Task: estimate the PBEsol result for the Zr2N(10-10) surface (space group P-3m1) (8.5 Å slab).
Answer: density of electronic states g(E) within roughly 0.2 eV on either side of the Fermi level 1.248 states/eV per atom

Task: estimate the r2SCAN result for the Zn2AuPd8(001) surface (space group C2/m) (17.8 Å slab).
Answer: density of electronic states g(E) within roughly 0.2 eV on either side of the Fermi level 0.779 states/eV per atom